Calculated properties

When a Zn atom (bonded to 5 O; 3.22 Å from the defect) at interstitial H (charge -1; as H on metal; nearest metals Ga at 1.5 Å, Ga at 2.6 Å, Ga at 2.6 Å, In at 2.9 Å and Zn at 3.2 Å) in amorphous 1:4:1 indium-gallium-zinc oxide is calculated with LAK on r2SCAN geometries (remark: such values missed their lab check; a learned potential made the glass; usually not the lowest form at this charge; includes a lasting rearrangement of the glass), the C_Q (e²qQ/h) of ⁶⁷Zn is 23.9 MHz. When a Zn atom (bonded to 5 O; to 4 O without the defect; 3.23 Å from the defect) at an O vacancy (charge 0; the missing O was bonded to 1 In, 1 Ga and 1 Zn; nearest metals In at 1.3 Å, Ga at 1.7 Å, Zn at 3.2 Å, In at 3.4 Å and Zn at 3.5 Å) in amorphous 1:2:1 indium-gallium-zinc oxide is calculated with r2SCAN meta-GGA (remark: such values missed their lab check; a learned potential made the glass; includes a lasting rearrangement of the glass), the C_Q (e²qQ/h) of ⁶⁷Zn is 25.4 MHz and the ηQ is 0.55. We ran HSE06 on r2SCAN geometries on a Zn atom (bonded to 4 O; 2.74 Å from the defect) at an O vacancy (charge 0; the missing O was bonded to 2 In and 2 Zn; nearest metals Zn at 1.7 Å, In at 2.1 Å, In at 2.1 Å, Zn at 2.7 Å and Zn at 3.3 Å) in amorphous InZnO_x (In/Zn = 1/2) (remark: such values missed their lab check; a learned potential made the glass; it may ionize in a larger cell) and found that its C_Q (e²qQ/h) of ⁶⁷Zn is 26.6 MHz. We ran HSE06 on r2SCAN geometries on a Zn atom (bonded to 3 O; to 4 O without the defect; 1.79 Å from the defect) at an O vacancy holding one H (charge -1; as H on metal; the missing O was bonded to 4 Zn; nearest metals Zn at 1.8 Å, Zn at 1.8 Å, Zn at 2.0 Å, Zn at 2.2 Å and Ga at 3.1 Å) in amorphous GaZnO_x (Ga/Zn = 1/2) (remark: such values missed their lab check; a learned potential made the glass; it may ionize in a larger cell; metals trap two of the electrons, and in HSE06 such forms are almost never as stable as charge +1) and found that its C_Q (e²qQ/h) of ⁶⁷Zn is -22.3 MHz. We ran HSE06 on r2SCAN geometries on a Zn atom (bonded to 4 O; 3.14 Å from the defect) at an O vacancy holding one H (charge -1; as H on metal; the missing O was bonded to 2 In and 1 Ga; nearest metals Ga at 2.0 Å, In at 2.4 Å, In at 2.4 Å, Zn at 3.1 Å and Ga at 3.1 Å) in amorphous 2:1:3 indium-gallium-zinc oxide (remark: such values missed their lab check; a learned potential made the glass; it may ionize in a larger cell; metals trap two of the electrons, and in HSE06 such forms are almost never as stable as charge +1; includes a lasting rearrangement of the glass) and found that its C_Q (e²qQ/h) of ⁶⁷Zn is 19.2 MHz. We ran LAK on r2SCAN geometries on a Zn atom (bonded to 4 O; 3.41 Å from the defect) at an O vacancy (charge 0; the missing O was bonded to 3 Ga; nearest metals Ga at 1.6 Å, Ga at 1.7 Å, Ga at 2.4 Å, Zn at 3.0 Å and Zn at 3.4 Å) in amorphous GaZnO_x (Ga/Zn = 1/1) (remark: such values missed their lab check; a learned potential made the glass) and found that its C_Q (e²qQ/h) of ⁶⁷Zn is 29.2 MHz. We ran LAK on r2SCAN geometries on a Zn atom (bonded to 3 O; to 4 O without the defect; 1.85 Å from the defect) at an O vacancy with one H 2.3 Å away (charge -1; as H on metal; the missing O was bonded to 1 In and 3 Zn; the metals nearest to the vacant site are In at 1.5 Å, Zn at 1.7 Å, Zn at 1.9 Å, Zn at 2.4 Å and Zn at 3.4 Å) in amorphous In-Zn oxide (In:Zn = 1:1) (remark: such values missed their lab check; a learned potential made the glass; it may ionize in a larger cell; metals trap two of the electrons, and in HSE06 such forms are almost never as stable as charge +1) and found that its C_Q (e²qQ/h) of ⁶⁷Zn is 21.6 MHz. We ran HSE06 on r2SCAN geometries on a Zn atom (bonded to 4 O; 3.58 Å from the defect) at an O vacancy holding one H (charge -1; as H on metal; the missing O was bonded to 2 In and 1 Zn; nearest metals In at 1.7 Å, Zn at 1.8 Å, In at 2.6 Å, Zn at 2.8 Å and In at 3.0 Å) in amorphous In-Zn oxide (In:Zn = 1:5) (remark: such values missed their lab check; a learned potential made the glass; it may ionize in a larger cell; metals trap two of the electrons, and in HSE06 such forms are almost never as stable as charge +1) and found that its C_Q (e²qQ/h) of ⁶⁷Zn is 9.2 MHz. We ran LAK on r2SCAN geometries on a Zn atom (bonded to 5 O; 4.00 Å from the defect) at an O vacancy (charge +2; the missing O was bonded to 1 Ga and 2 Zn; nearest metals Ga at 2.4 Å, Zn at 2.7 Å, Zn at 2.7 Å, Zn at 2.7 Å and Zn at 2.8 Å) in amorphous Ga-Zn oxide (Ga:Zn = 1:5) (remark: such values missed their lab check; a learned potential made the glass) and found that its C_Q (e²qQ/h) of ⁶⁷Zn is -21.1 MHz. When a Zn atom (bonded to 4 O; 3.63 Å from the defect) at an O vacancy holding one H (charge +1; as H on metal; the missing O was bonded to 4 Zn; nearest metals Zn at 1.8 Å, Zn at 2.1 Å, Zn at 2.7 Å, Zn at 2.8 Å and Ga at 3.5 Å) in amorphous 1:3:6 indium-gallium-zinc oxide is calculated with r2SCAN meta-GGA (remark: such values missed their lab check; a learned potential made the glass), the C_Q (e²qQ/h) of ⁶⁷Zn is 27.8 MHz and the ηQ is 0.46. We ran LAK on r2SCAN geometries on a Zn atom (bonded to 4 O; 3.74 Å from the defect) at an O vacancy (charge 0; the missing O was bonded to 4 Zn; nearest metals Zn at 1.6 Å, Zn at 1.7 Å, Zn at 1.8 Å, Zn at 1.8 Å and Ga at 3.5 Å) in amorphous In-Ga-Zn oxide (In:Ga:Zn = 1:1:4) (remark: such values missed their lab check; a learned potential made the glass) and found that its C_Q (e²qQ/h) of ⁶⁷Zn is -16.5 MHz. We ran LAK on r2SCAN geometries on a Zn atom (bonded to 4 O; 3.18 Å from the defect) at interstitial H (charge +1; as a hydroxyl; nearest metals Ga at 2.5 Å, Zn at 2.6 Å, Ga at 2.7 Å, In at 2.7 Å and In at 2.8 Å) in amorphous 1:1:2 indium-gallium-zinc oxide (remark: such values missed their lab check; a learned potential made the glass; includes a lasting rearrangement of the glass) and found that its C_Q (e²qQ/h) of ⁶⁷Zn is 28.3 MHz.